First-principles data

[optB86b-vdW on r²SCAN geometries] TiN [Fm-3m], interstitial W (remark: not checked against measurements): solution energy (against bulk W) = 11.34 eV
[DD-PBE0 on r²SCAN geometries] La interstitial in amorphous SiBCN with an H content of 8%, q = +1, midgap Fermi level, mean over the most stable site in each supercell (remark: not checked against measurements; the glass is a bond-switching model; the guest binds to a flaw of the glass in some cells; the glass settled further in some cells): solution energy (against a free La atom) = -7.34 eV
[r²SCAN] hexagonal TaSi2 [No. 180], Ag substitutional on Si (Ag_{Si}), element-rich limits at μi = μi(pure element) or where a vacancy formation energy reaches zero, other compounds neglected (remark: not checked against measurements): solution energy (Ta-rich, Ag from bulk Ag) = 1.33 eV, solution energy (Si-rich, Ag from bulk Ag) = 2.02 eV
[r²SCAN] hexagonal WC [No. 187], Mn substitutional on W (Mn_{W}) (remark: not checked against measurements): solution energy (against bulk Mn and bulk W) = 1.59 eV